Simulation summary

- CaRu2GeN (Cmcm): r2SCAN formation energy -0.54 eV/atom
- Zr6Rh7Ga16(110) surface (Fm-3m, cubic): r2SCAN surface energy 1.46 J/m2
- Cs2CaF4 (I4/mmm, tetragonal): r2SCAN bulk modulus 38 GPa
- Li3CoMn2O6 (C2, monoclinic): r2SCAN shear modulus 73 GPa, Young's modulus 184 GPa